Simulation summary

Calculations on a free pair of neutral argon atoms (lowest electronic state found, relative to the separate atoms) with scalar-relativistic MP2 (remark: the same calculation in r2SCAN missed its lab check on noble gases' repulsion below 80 eV; less sure, as one determinant describes the pair poorly) yield an interaction energy at a separation of 0.3 Å of 2863.0 eV and an interaction energy at a separation of 1 Å of 95.08 eV.
With scalar-relativistic r2SCAN, we obtain for the Sn + Cs system (two neutral atoms in free space) (lowest electronic state found, relative to the separate atoms) (remark: not checked against measurements) an interaction energy at a separation of 2.4 Å of 1.539 eV, an interaction energy at a separation of 2.6 Å of 0.219 eV, an interaction energy at a separation of 2.8 Å of -0.779 eV and an interaction energy at a separation of 3 Å of -1.337 eV.
Calculations on an isolated pair of neutral Mg and Sn atoms (lowest electronic state found, relative to the separate atoms) with scalar-relativistic CCSD(T) (remark: not checked against measurements; less sure, as one determinant describes the pair poorly) yield an interaction energy at a separation of 0.8 Å of 264.3 eV.
Calculations on an isolated pair of neutral Al and Tc atoms (lowest electronic state found, relative to the separate atoms) with scalar-relativistic CCSD(T) (remark: not checked against measurements; less sure, as one determinant describes the pair poorly) yield an interaction energy at a separation of 1.5 Å of 10.08 eV.
With scalar-relativistic CCSD(T), we obtain for the P + Lu system (two neutral atoms in free space) (lowest electronic state found, relative to the separate atoms) (remark: not checked against measurements; less sure, as one determinant describes the pair poorly) an interaction energy at a separation of 1.4 Å of 20.20 eV.
Calculations on the Ti + As system (two neutral atoms in free space) (lowest electronic state found, relative to the separate atoms) with scalar-relativistic PBE0 (remark: not checked against measurements) yield an interaction energy at a separation of 0.6 Å of 685.9 eV, an interaction energy at a separation of 0.7 Å of 414.1 eV, an interaction energy at a separation of 0.8 Å of 263.1 eV, an interaction energy at a separation of 0.9 Å of 169.0 eV, an interaction energy at a separation of 1 Å of 107.9 eV and an interaction energy at a separation of 1.1 Å of 68.44 eV.
Calculations on the Zr + Ag system (two neutral atoms in free space) (lowest electronic state found, relative to the separate atoms) with scalar-relativistic r2SCAN (remark: not checked against measurements; r2SCAN's free Zr atom has a configuration that isn't the lowest in CCSD(T)) yield an interaction energy at a separation of 1.1 Å of 127.0 eV, an interaction energy at a separation of 1.2 Å of 81.36 eV, an interaction energy at a separation of 1.3 Å of 52.66 eV, an interaction energy at a separation of 1.4 Å of 34.10 eV, an interaction energy at a separation of 1.5 Å of 22.06 eV and an interaction energy at a separation of 1.6 Å of 14.15 eV.
Calculations on the Be + Si system (two neutral atoms in free space) (lowest electronic state found, relative to the separate atoms) with scalar-relativistic MP2 (remark: not checked against measurements) yield an interaction energy at a separation of 0.25 Å of 930.9 eV, an interaction energy at a separation of 0.3 Å of 660.3 eV, an interaction energy at a separation of 0.35 Å of 475.9 eV, an interaction energy at a separation of 0.4 Å of 346.9 eV, an interaction energy at a separation of 0.45 Å of 255.9 eV and an interaction energy at a separation of 0.5 Å of 191.3 eV.
With scalar-relativistic MP2, we obtain for an isolated pair of neutral Ar and Mn atoms (lowest electronic state found, relative to the separate atoms) (remark: not checked against measurements) an interaction energy at a separation of 0.25 Å of 5421.8 eV, an interaction energy at a separation of 0.3 Å of 3552.1 eV, an interaction energy at a separation of 0.35 Å of 2406.6 eV, an interaction energy at a separation of 0.4 Å of 1674.3 eV, an interaction energy at a separation of 0.45 Å of 1202.8 eV and an interaction energy at a separation of 0.5 Å of 892.4 eV.
Calculations on an isolated pair of neutral Ne and Mn atoms (lowest electronic state found, relative to the separate atoms) with scalar-relativistic MP2 (remark: not checked against measurements) yield an interaction energy at a separation of 0.4 Å of 1021.9 eV, an interaction energy at a separation of 0.45 Å of 715.4 eV, an interaction energy at a separation of 0.5 Å of 511.0 eV, an interaction energy at a separation of 0.6 Å of 279.3 eV, an interaction energy at a separation of 0.7 Å of 167.6 eV and an interaction energy at a separation of 0.8 Å of 108.5 eV.
Calculations on an isolated pair of neutral Na and Rb atoms (lowest electronic state found, relative to the separate atoms) with scalar-relativistic ωB97M-V (remark: not checked against measurements) yield an interaction energy at a separation of 1.8 Å of 4.954 eV, an interaction energy at a separation of 2 Å of 2.504 eV, an interaction energy at a separation of 2.2 Å of 1.232 eV, an interaction energy at a separation of 2.4 Å of 0.502 eV, an interaction energy at a separation of 2.6 Å of 0.034 eV and an interaction energy at a separation of 2.8 Å of -0.283 eV.
With scalar-relativistic ωB97M-V, we obtain for the He + In system (two neutral atoms in free space) (lowest electronic state found, relative to the separate atoms) (remark: not checked against measurements) an interaction energy at a separation of 1.3 Å of 6.841 eV, an interaction energy at a separation of 1.4 Å of 4.713 eV, an interaction energy at a separation of 1.5 Å of 3.298 eV, an interaction energy at a separation of 1.6 Å of 2.339 eV, an interaction energy at a separation of 1.8 Å of 1.211 eV and an interaction energy at a separation of 2 Å of 0.637 eV.
With scalar-relativistic LDA, we obtain for the Ca + Cu system (two neutral atoms in free space) (lowest electronic state found, relative to the separate atoms) (remark: not checked against measurements) an interaction energy at a separation of 1.1 Å of 44.05 eV, an interaction energy at a separation of 1.2 Å of 27.23 eV, an interaction energy at a separation of 1.3 Å of 16.64 eV, an interaction energy at a separation of 1.4 Å of 10.08 eV, an interaction energy at a separation of 1.5 Å of 5.976 eV and an interaction energy at a separation of 1.6 Å of 3.283 eV.
With scalar-relativistic CCSD(T), we obtain for the Ar + Se system (two neutral atoms in free space) (lowest electronic state found, relative to the separate atoms) (remark: not checked against measurements) an interaction energy at a separation of 1.5 Å of 14.22 eV, an interaction energy at a separation of 1.6 Å of 9.458 eV, an interaction energy at a separation of 1.8 Å of 4.391 eV, an interaction energy at a separation of 2 Å of 2.320 eV, an interaction energy at a separation of 2.2 Å of 1.523 eV and an interaction energy at a separation of 2.4 Å of 1.153 eV.
With scalar-relativistic LDA, we obtain for the Sr + Y system (two neutral atoms in free space) (lowest electronic state found, relative to the separate atoms) (remark: not checked against measurements) an interaction energy at a separation of 0.3 Å of 9292.0 eV, an interaction energy at a separation of 0.35 Å of 6192.7 eV, an interaction energy at a separation of 0.4 Å of 4331.1 eV, an interaction energy at a separation of 0.45 Å of 3168.6 eV, an interaction energy at a separation of 0.5 Å of 2283.1 eV and an interaction energy at a separation of 0.6 Å of 1235.4 eV.
With scalar-relativistic LDA, we obtain for the Mg + Cl system (two neutral atoms in free space) (lowest electronic state found, relative to the separate atoms) (remark: not checked against measurements) an interaction energy at a separation of 1.5 Å of 4.557 eV, an interaction energy at a separation of 1.6 Å of 1.318 eV, an interaction energy at a separation of 1.8 Å of -2.175 eV and an interaction energy at a separation of 2 Å of -3.463 eV.
With scalar-relativistic MP2, we obtain for the N + La system (two neutral atoms in free space) (lowest electronic state found, relative to the separate atoms) (remark: not checked against measurements) an interaction energy at a separation of 0.5 Å of 778.8 eV, an interaction energy at a separation of 0.6 Å of 442.6 eV, an interaction energy at a separation of 0.7 Å of 268.3 eV, an interaction energy at a separation of 0.8 Å of 167.0 eV, an interaction energy at a separation of 0.9 Å of 101.8 eV and an interaction energy at a separation of 1 Å of 58.99 eV.
With scalar-relativistic r2SCAN, we obtain for the Rh + La system (two neutral atoms in free space) (lowest electronic state found, relative to the separate atoms) (remark: not checked against measurements) an interaction energy at a separation of 0.8 Å of 669.3 eV, an interaction energy at a separation of 0.9 Å of 415.8 eV and an interaction energy at a separation of 1 Å of 253.4 eV.
Calculations on an isolated pair of neutral Ir and Hg atoms (lowest electronic state found, relative to the separate atoms) with scalar-relativistic CCSD(T) (remark: not checked against measurements; lacks spin-orbit coupling, which matters here) yield an interaction energy at a separation of 1.2 Å of 145.0 eV, an interaction energy at a separation of 1.4 Å of 62.14 eV, an interaction energy at a separation of 1.5 Å of 40.68 eV, an interaction energy at a separation of 1.6 Å of 26.57 eV, an interaction energy at a separation of 1.8 Å of 11.01 eV and an interaction energy at a separation of 2.2 Å of 1.163 eV.
With scalar-relativistic ωB97M-V, we obtain for an isolated pair of neutral Br and Sn atoms (lowest electronic state found, relative to the separate atoms) (remark: not checked against measurements) an interaction energy at a separation of 1.3 Å of 57.88 eV, an interaction energy at a separation of 1.4 Å of 38.24 eV, an interaction energy at a separation of 1.5 Å of 24.75 eV, an interaction energy at a separation of 1.6 Å of 15.40 eV, an interaction energy at a separation of 1.8 Å of 4.498 eV and an interaction energy at a separation of 2 Å of -0.532 eV.
With scalar-relativistic r2SCAN, we obtain for the Kr + Ru system (two neutral atoms in free space) (lowest electronic state found, relative to the separate atoms) (remark: not checked against measurements) an interaction energy at a separation of 0.3 Å of 9728.8 eV, an interaction energy at a separation of 0.4 Å of 4607.5 eV, an interaction energy at a separation of 0.45 Å of 3298.3 eV, an interaction energy at a separation of 0.5 Å of 2349.3 eV, an interaction energy at a separation of 0.6 Å of 1285.7 eV and an interaction energy at a separation of 0.7 Å of 766.8 eV.
With scalar-relativistic MP2, we obtain for an isolated pair of neutral Sc and In atoms (lowest electronic state found, relative to the separate atoms) (remark: not checked against measurements) an interaction energy at a separation of 2.4 Å of 0.148 eV and an interaction energy at a separation of 2.6 Å of -0.323 eV.
With scalar-relativistic r2SCAN, we obtain for the Ne + P system (two neutral atoms in free space) (lowest electronic state found, relative to the separate atoms) (remark: not checked against measurements) an interaction energy at a separation of 0.35 Å of 997.1 eV, an interaction energy at a separation of 0.4 Å of 719.4 eV, an interaction energy at a separation of 0.45 Å of 540.3 eV, an interaction energy at a separation of 0.5 Å of 420.7 eV, an interaction energy at a separation of 0.6 Å of 260.8 eV and an interaction energy at a separation of 0.7 Å of 149.9 eV.
Calculations on a free pair of neutral neon atoms (lowest electronic state found, relative to the separate atoms) with scalar-relativistic Hartree-Fock (remark: the same calculation in r2SCAN missed its lab check on noble gases' repulsion below 80 eV) yield an interaction energy at a separation of 2.4 Å of 0.062 eV and an interaction energy at a separation of 2.6 Å of 0.025 eV.